Calculated properties

orthorhombic Sn4SiGe5 [Imm2, orthorhombic], -2% isotropic strain within the (010) plane
functional: HSE
calculated band gap: 0.0 eV

tetragonal ScPdCuGe2 [I-4m2, tetragonal], -3.6% isotropic strain within the (001) plane
functional: rMS-RPBEl
calculated band gap: 0.0 eV

LaRh2B2O [I4/mmm]
functional: HSE
calculated band gap: 0.0 eV

tetragonal BaMn2BiAs [I4mm, tetragonal]
functional: optB86b-vdW+SOC
remark: not the ground state
calculated band gap: 0.0 eV

hexagonal SnS [P6_3mc, hexagonal]
functional: r2SCAN+rVV10
calculated band gap: 0.5 eV
lab value: SnS (orthorhombic, Pnma): band gap 1.09 eV (300 K, direct)

hexagonal Sr3BAsO3 [P6_3/mmc, hexagonal]
functional: HSE
calculated band gap: 2.8 eV

cubic MgIn2Se4 [Fd-3m, cubic]
functional: HSE
calculated band gap: 1.8 eV

trigonal Y2ZrN3 [P-3m1, trigonal], at p = 16 GPa
functional: MS-B86bl
calculated band gap: 0.0 eV

orthorhombic PbAl2SnO6 [Amm2, orthorhombic]
functional: HSE
calculated band gap: 2.7 eV

tetragonal Ba2ZnO2ClBr [I4mm, tetragonal]
functional: GGA-PBEsol
calculated band gap: 1.5 eV

rocksaline MgMoN2, +4.5% isotropic strain within the (10-10) plane
functional: HSE
calculated band gap: 1.3 eV

tetragonal BaMgPd2Zn [I-4m2, tetragonal]
functional: DFT-LDA
calculated band gap: 0.0 eV